| Compound | Space group | Theory | E<sub>f</sub> [eV per atom] |
|---|---|---|---|
| Ba<sub>3</sub>GaSbO<sub>7</sub> | #107 | hybrid DFT (HSE06) | -2.30 |
| V | Im-3m | r2SCAN+rVV10 | 0.00 |